Computed values

Calculations on the reaction [C8H18O3P]* + Ru(tmm)(CO)3 → [C8H18O3P]Ru(tmm)(CO)2* + CO (Ru(tmm)(CO)3 = tricarbonyl(trimethylenemethane)ruthenium) at a full inhibitor layer of octylphosphonic acid (bound by OctPO3H2 + OH* → PC8H18O3* + H2O; 0.7 per nm²) on methylated amorphous SiO2 (a model of SiOCH), with 2.8 Si-CH3 and 1.4 OH per nm² (1.45 nm² cell, gas at 10 Pa) with transition-state theory on ωB97M-V//r²SCAN+rVV10 (remark: not checked against measurements; an unconfirmed saddle; one patch of a glass that a learned potential made; the separated products may be too high; the slab may have a lower form; with estimated vibrations) yield a log₁₀ of the net reaction rate per surface site (s⁻¹) at 150 °C, side reactions ignored of -15.1, a log₁₀ of the net reaction rate per surface site (s⁻¹) at 250 °C, side reactions ignored of -12.4 and a log₁₀ of the net reaction rate per surface site (s⁻¹) at 350 °C, side reactions ignored of -10.4. Calculations on the reaction SiH(NMe2)3 → Si(NMe2)3* + H* (SiH(NMe2)3 = tris(dimethylamino)silane) on bare W(110) (1.13 nm² cell, gas at 10 Pa) with transition-state theory on r²SCAN+rVV10 (remark: this method missed its lab check on sticking probabilities; an upper limit; no saddle was found) yield a log₁₀ of the net reaction rate per surface site (s⁻¹) at 150 °C, side reactions ignored of 4.3, a log₁₀ of the net reaction rate per surface site (s⁻¹) at 250 °C, side reactions ignored of 4.3, a log₁₀ of the net reaction rate per surface site (s⁻¹) at 350 °C, side reactions ignored of 4.2 and a log₁₀ of the net reaction rate per surface site (s⁻¹) at 450 °C, side reactions ignored of 4.2. Calculations on the reaction O-[C3H9Si]* + MoCl5 → O-MoCl4* + [C3H9Si]Cl at a full inhibitor layer of (dimethylamino)trimethylsilane (bound by SiMe3(NMe2) + H* → SiC3H9* + C2H7N; 2.0 per nm²), less one molecule per cell, on β-Si3N4(0001) with 6.0 OH/nm² and 6.0 NH/nm² (supercell area 1.50 nm², p_gas = 10 Pa) with transition-state theory on HSE06-D3(BJ)//r²SCAN+rVV10 (remark: not checked against measurements; an unconfirmed saddle; its electronic state is in doubt; the slab has a lower form; with estimated vibrations) yield a log₁₀ of the net reaction rate per surface site (s⁻¹) at 250 °C, side reactions ignored of -22.7, a log₁₀ of the net reaction rate per surface site (s⁻¹) at 400 °C, side reactions ignored of -17.2 and a log₁₀ of the net reaction rate per surface site (s⁻¹) at 550 °C, side reactions ignored of -14.1. Calculations on the reaction Mo(cht)(CO)2* + H2 → MoH(CO)2(cht·H)* on amorphous Al2O3 with 7.2 OH per nm², carrying the product of Mo(cht)(CO)3 → Mo(cht)(CO)2* + CO (supercell area 1.11 nm², p_gas = 10 Pa) with transition-state theory on rev-vdW-DF2//r²SCAN+rVV10 (remark: not checked against measurements; a higher saddle may lie on the way; one patch of a glass that a learned potential made; the product can fall back, so it assumes a further step that takes 1 s; the slab has a lower form; with estimated vibrations) yield a log₁₀ of the net reaction rate per surface site (s⁻¹) at 150 °C, side reactions ignored of -17.9, a log₁₀ of the net reaction rate per surface site (s⁻¹) at 250 °C, side reactions ignored of -16.4, a log₁₀ of the net reaction rate per surface site (s⁻¹) at 350 °C, side reactions ignored of -15.5 and a log₁₀ of the net reaction rate per surface site (s⁻¹) at 450 °C, side reactions ignored of -14.7. Calculations on the reaction [C2H6N]* + Ru(EtCp)2 → EtCp* + [C2H6N]Ru(EtCp) (Ru(EtCp)2 = bis(ethylcyclopentadienyl)ruthenium) at a full inhibitor layer of bis(dimethylamino)dimethylsilane (bound by SiMe2(NMe2)2 → SiC4H12N* + C2H6N*; 1.1 per nm²), less one molecule per cell, on pristine TiN(100) (supercell area 1.78 nm², p_gas = 10 Pa) with transition-state theory on rev-vdW-DF2//r²SCAN+rVV10 (remark: not checked against measurements; from a constrained structure, not a true saddle; the separated products may be too high; with estimated vibrations) yield a log₁₀ of the net reaction rate per surface site (s⁻¹) at 150 °C, side reactions ignored of -24.3, a log₁₀ of the net reaction rate per surface site (s⁻¹) at 250 °C, side reactions ignored of -19.0 and a log₁₀ of the net reaction rate per surface site (s⁻¹) at 350 °C, side reactions ignored of -15.6. Calculations on the reaction O-H* + Hf(NEtMe)4 → O-Hf(NEtMe)3* + HNEtMe (Hf(NEtMe)4 = tetrakis(ethylmethylamido)hafnium) at a full inhibitor layer of butanethiol (bound by BuSH + OH* → C4H9S* + H2O; 3.3 per nm²), less one molecule per cell, on OH-terminated amorphous HfO2 (6.7 OH nm⁻²) (supercell area 1.19 nm², p_gas = 10 Pa) with transition-state theory on ωB97M-V//r²SCAN+rVV10 (remark: not checked against measurements; one patch of a glass that a learned potential made; with estimated vibrations) yield a log₁₀ of the net reaction rate per surface site (s⁻¹) at 150 °C, side reactions ignored of 4.1, a log₁₀ of the net reaction rate per surface site (s⁻¹) at 250 °C, side reactions ignored of 4.0 and a log₁₀ of the net reaction rate per surface site (s⁻¹) at 350 °C, side reactions ignored of 3.3. With transition-state theory on r²SCAN+rVV10, we obtain for the reaction Hf(NMe2)4 → C8H23HfN4* + H* (by C-H scission; Hf(NMe2)4 = tetrakis(dimethylamido)hafnium) at a full inhibitor layer of benzotriazole (bound by benzotriazole → C6H5N3*; 1.9 per nm²) on bare Ru(0001) (1.57 nm² cell, gas at 10 Pa) (remark: not checked against measurements; assumes that the H is carried off; with estimated vibrations) a log₁₀ of the net reaction rate per surface site (s⁻¹) at 150 °C, side reactions ignored of 1.7, a log₁₀ of the net reaction rate per surface site (s⁻¹) at 250 °C, side reactions ignored of 0.1 and a log₁₀ of the net reaction rate per surface site (s⁻¹) at 350 °C, side reactions ignored of -1.0.